Computed values

reactant-complex minimum on the gas-phase potential energy surface for the protolysis NbI₅ + CH₃CH(CH₃)OH → Nb(CH₃CH(CH₃)O)I4 + HI, calculated as a singlet; ωB97M-V//ωB97X-D3(BJ) (remark: not checked against measurements); 298 K enthalpy referenced to the isolated reactants -79.7 kJ mol⁻¹
pre-reaction complex of the gas-phase oxidative addition CoCl₂ + N₂H₄ → Co(NH₂)₂Cl₂, spin multiplicity 4; r2SCAN-D4//ωB97X-D3(BJ) (remark: not checked against measurements); 298 K enthalpy referenced to the isolated reactants -125.0 kJ mol⁻¹
gas-phase adduct of GeCl₂(OH)₂ with H₂O preceding protonolysis to GeCl(OH)₃ and HCl, calculated as a singlet; PBE0-D3(BJ)//ωB97X-D3(BJ) (remark: not checked against measurements); 298 K enthalpy referenced to the isolated reactants -32.9 kJ mol⁻¹
product complex of the vapor-phase ligand redistribution Ta(CH₃)₂I₃ + Al(CH₃)₃ → Ta(CH₃)₃I₂ + Al(CH₃)₂I, calculated as a singlet; PBE0-D3(BJ)//ωB97X-D3(BJ) (remark: not checked against measurements); 298 K enthalpy referenced to the isolated reactants -72.1 kJ mol⁻¹
the product complex of the gas-phase protolysis Ni(CH2CHCH2)Cp + CH3CH(CH3)OH → Ni(CH3CH(CH3)O)Cp + CH3CHCH2, singlet; ωB97M-V//ωB97X-D3(BJ) (remark: not checked against measurements); 298 K enthalpy referenced to the isolated reactants -5.7 kJ mol⁻¹
the product complex of the gas-phase ligand exchange PtH2(CH3)Cp + AlH3 → PtH3Cp + AlH2(CH3), singlet; PBE0-D3(BJ)//ωB97X-D3(BJ) (remark: not checked against measurements); 298 K enthalpy referenced to the isolated reactants -125.2 kJ mol⁻¹
intermediate complex on the reactant side of the transition state for the gas-phase insertion SiH₂Cl₂ + GeH₂ → GeH₂ClSiH₂Cl, calculated as a singlet; ωB97M-V//ωB97X-D3(BJ) (remark: not checked against measurements); 298 K enthalpy referenced to the isolated reactants -33.9 kJ mol⁻¹
gas-phase adduct of Sc(CH₃O)Br₂ with CH₃OH preceding protonolysis to Sc(CH₃O)₂Br and HBr, calculated as a singlet; r2SCAN-D4//ωB97X-D3(BJ) (remark: not checked against measurements); 298 K enthalpy referenced to the isolated reactants -122.7 kJ mol⁻¹
the reactant complex of the gas-phase reaction Ru(C2H5)Cp(CO)2 + Si(NH2)(OSiH3)3 → Ru(NHSi(OSiH3)3)Cp(CO)2 + C2H6, singlet; second reactant: a molecular model of an amino group on oxide; surface modeled: silicon oxynitride; ωB97M-V//ωB97X-D3(BJ) (remark: not checked against measurements); 298 K enthalpy referenced to the isolated reactants -28.4 kJ mol⁻¹
product complex of the vapor-phase ligand redistribution RuOF₄ + Al(C₂H₅)₃ → RuO(C₂H₅)F₃ + Al(C₂H₅)₂F, calculated as a singlet; ωB97M-V//ωB97X-D3(BJ) (remark: not checked against measurements); 298 K enthalpy referenced to the isolated reactants -366.2 kJ mol⁻¹
gas-phase SnCl₂···SiH₂Cl₂ adduct formed prior to ligand exchange to SnHCl and SiHCl₃, calculated as a singlet; PBE0-D3(BJ)//ωB97X-D3(BJ) (remark: not checked against measurements); 298 K enthalpy referenced to the isolated reactants -28.9 kJ mol⁻¹
product complex of the vapor-phase ligand redistribution VOCl₃ + Al(C₂H₅)₃ → VO(C₂H₅)Cl₂ + Al(C₂H₅)₂Cl, calculated as a singlet; PW6B95-D3(BJ)//ωB97X-D3(BJ) (remark: not checked against measurements); 298 K enthalpy referenced to the isolated reactants -150.9 kJ mol⁻¹
intermediate of the gas-phase oxidative addition Ir(acac) + CH4 → IrH(acac)(CH3), singlet, with both the old and the new bonds; acac: acetylacetonate; r2SCAN-D4//ωB97X-D3(BJ) (remark: not checked against measurements); 298 K enthalpy referenced to the isolated reactants -78.9 kJ mol⁻¹
product complex of the vapor-phase ligand redistribution TaHI₄ + AlH₃ → TaH₂I₃ + AlH₂I, calculated as a singlet; r2SCAN-D4//ωB97X-D3(BJ) (remark: not checked against measurements); 298 K enthalpy referenced to the isolated reactants -131.5 kJ mol⁻¹
intermediate of the gas-phase reaction Ru(C2H5)Cp(CO)2 + Si(OH)(CH3)(OSiH3)2 → Ru(OSi(CH3)(OSiH3)2)Cp(CO)2 + C2H6, singlet, in which the incoming O or N is bound to a CO's carbon, off the path; second reactant: a molecular model of a silanol beside a methyl; surface modeled: a low-k organosilicate; r2SCAN-D4//ωB97X-D3(BJ) (remark: not checked against measurements); 298 K enthalpy referenced to the isolated reactants 52.9 kJ mol⁻¹
reactant complex of the gas-phase addition Mo((CH3)3CN)2(N(CH3)2)2 + CH3OH → Mo((CH3)3CNH)((CH3)3CN)(N(CH3)2)2(CH3O), calculated as a singlet; ωB97M-V//ωB97X-D3(BJ) (remark: not checked against measurements); 298 K enthalpy referenced to the isolated reactants -28.8 kJ mol⁻¹
gas-phase adduct of Zr(OH)F₃ with H₂O preceding protonolysis to Zr(OH)₂F₂ and HF, calculated as a singlet; ωB97M-V//ωB97X-D3(BJ) (remark: not checked against measurements); 298 K enthalpy referenced to the isolated reactants -64.2 kJ mol⁻¹
the reactant complex of the gas-phase abstraction Sb(N(CH3)2)3 + O → Sb(CH3NCH2)(N(CH3)2)2 + OH, triplet; PW6B95-D3(BJ)//ωB97X-D3(BJ) (remark: not checked against measurements); 298 K enthalpy referenced to the isolated reactants -162.2 kJ mol⁻¹
an intermediate of the gas-phase protolysis Ru(C2H5)Cp(CO)2 + H2O2 → Ru(OOH)Cp(CO)2 + C2H6, singlet, in which the incoming O or N is bound to a CO's carbon; r2SCAN-D4//ωB97X-D3(BJ) (remark: not checked against measurements); 298 K enthalpy referenced to the isolated reactants 16.6 kJ mol⁻¹
gas-phase adduct of Hf(OH)₂F₂ with H₂O preceding protonolysis to Hf(OH)₃F and HF, calculated as a singlet; PBE0-D3(BJ)//ωB97X-D3(BJ) (remark: not checked against measurements); 298 K enthalpy referenced to the isolated reactants -57.3 kJ mol⁻¹
reactant complex of the gas-phase protolysis MoHCp(CO)3 + HCOOH → MoH(HCOO)(CO)3 + CpH, calculated as a singlet; r2SCAN-D4//ωB97X-D3(BJ) (remark: not checked against measurements); 298 K enthalpy referenced to the isolated reactants -19.3 kJ mol⁻¹
product complex of the vapor-phase ligand redistribution TaH₃F₂ + SiH₄ → TaH₄F + SiH₃F, calculated as a singlet; ωB97M-V//ωB97X-D3(BJ) (remark: not checked against measurements); 298 K enthalpy referenced to the isolated reactants 41.9 kJ mol⁻¹
the reactant complex of the gas-phase ligand exchange GaH2(C2H5) + BH3 → GaH3 + BH2CH2CH3, singlet; r2SCAN-D4//ωB97X-D3(BJ) (remark: not checked against measurements); 298 K enthalpy referenced to the isolated reactants -162.3 kJ mol⁻¹
reactant complex of the gas-phase oxidative addition IrCp(CO) + Cl2 → IrCpCl2(CO), triplet electronic state; r2SCAN-D4//ωB97X-D3(BJ) (remark: not checked against measurements; strong spin-orbit coupling is left out); 298 K enthalpy referenced to the isolated reactants -3.6 kJ mol⁻¹